{"compound": "amorphous InGaZnO4 of low density (5.53 g/cm³)", "system": "O atom (neighbours Ga at 1.87 Å (which has 4 O), Zn at 2.02 Å (4 O), In at 2.24 Å (6 O), In at 2.50 Å (5 O); 3.08 Å from the defect) at interstitial H (charge -1; as H on metal; nearest metals Zn at 1.8 Å, In at 1.9 Å, Ga at 2.6 Å, Zn at 2.7 Å and Ga at 3.4 Å)", "method": "HSE06 on r²SCAN geometries", "remark": "such values missed their lab check; a learned potential made the glass; usually not the lowest form at this charge", "quadrupole coupling C_Q of ¹⁷O [MHz]": 3.43, "field-gradient asymmetry η": 0.25}